First-principles data

With r²SCAN, we obtain for Ge₄Bi₃SbTe₁₀ in Pm an E_form of -0.10 eV atom⁻¹.

With MACE-MPA-0 (machine-learned potential), we obtain for NiCoMn₂ in P4/mmm an E_form of -0.05 eV atom⁻¹.

With PW91, we obtain for ordered PbS₀.₈Se₀.₂ in C2/m (remark: doubtful: it includes the strain energy of another functional's geometry) an E_form of -0.58 eV atom⁻¹.

Calculations on AgLiI₂O₆ in P3 with MACE-MPA-0 (machine-learned potential) yield an E_form of -0.79 eV atom⁻¹.

Calculations on ordered Na₀.₅Li₀.₅Ta₀.₅Nb₀.₅O₃ in R3 with GGA-PBEsol yield an E_form of -2.68 eV atom⁻¹.

Calculations on Al₃InC₃ in P6̄m2 with GGA-PBEsol yield an E_form of 0.32 eV atom⁻¹.

With GGA-PBEsol, we obtain for AlIn₂Cu₃O₆ in C2/m an E_form of -1.43 eV atom⁻¹.

Calculations on ordered AlAs₀.₅P₀.₅ in P3m1 with GGA-PBEsol yield an E_form of -0.49 eV atom⁻¹.

With PET-OMat-S (machine-learned potential), we obtain for cubic TaC an E_form of -0.64 eV atom⁻¹. In the lab, it shows a formation enthalpy of -143.1 kJ/mol (cubic, 298 K).

Calculations on LaSbO4 in Pbcn with r²SCAN yield an E_form of -2.58 eV atom⁻¹.

Calculations on NbS2 in P42/mnm with DFT-LDA (remark: doubtful: it includes the strain energy of another functional's geometry) yield an E_form of -1.09 eV atom⁻¹. In experiments on NbS2 (phase not stated), the formation enthalpy is -356 kJ/mol, or -1.23 eV/atom (298.15 K).

Calculations on SnPbCs₂I₆ in Pmc2₁ with MS2 (remark: doubtful: it includes the strain energy of another functional's geometry) yield an E_form of -1.11 eV atom⁻¹.

Calculations on Ba3Al3SiGe2 in R32 with revPBE+D3(BJ) (remark: doubtful: it includes the strain energy of another functional's geometry) yield an E_form of -0.41 eV atom⁻¹.

Calculations on zinc-blende AlSb with PET-OMat-S (machine-learned potential) yield an E_form of -0.15 eV atom⁻¹. Measurements on it find a formation enthalpy of -12.034 kcal/mol (298 K).

With SevenNet-0 (machine-learned potential), we obtain for NbAs₂ in C2/m an E_form of -0.54 eV atom⁻¹.

Calculations on NbP in I4₁md with GGA-PBE (remark: doubtful: it includes the strain energy of another functional's geometry) yield an E_form of -1.01 eV atom⁻¹.

With optB88-vdW, we obtain for a 2D slab of ordered HfSe₀.₅S₁.₅ (remark: doubtful: it includes the strain energy of another functional's geometry) an E_form of -1.66 eV atom⁻¹.

With DFT-LDA, we obtain for a 2D slab of SnTiSe₄ in P2/m (1-layer-thick film) (remark: doubtful: it includes the strain energy of another functional's geometry) an E_form of -0.61 eV atom⁻¹.

Calculations on a 2D slab of WPdO₄ in Cmmm (1-layer-thick film) with rev-vdW-DF2 yield an E_form of -1.47 eV atom⁻¹.

Calculations on Ni7Ag in Fm-3m with WC (remark: doubtful: it includes the strain energy of another functional's geometry) yield an E_form of 0.15 eV atom⁻¹.

With PET-MAD-S 1.6+D3(BJ) (machine-learned potential), we obtain for a 2D slab of HfSSe in C2/m (1-layer-thick film) an E_form of -1.64 eV atom⁻¹.

Calculations on a sheet of 1T-TiSe2 in P-3m1 (1 layer) with optB88-vdW (remark: doubtful: it includes the strain energy of another functional's geometry) yield an E_form of -1.11 eV atom⁻¹.

Calculations on AgNiY₂Mg in Cmmm with DFT-LDA yield an E_form of -0.39 eV atom⁻¹.

Calculations on α-SnSe in Pnma with DFT-LDA (remark: doubtful: it includes the strain energy of another functional's geometry) yield an E_form of -0.41 eV atom⁻¹. Experimentally, it has a formation enthalpy of -21.5 kcal/mol (298 K).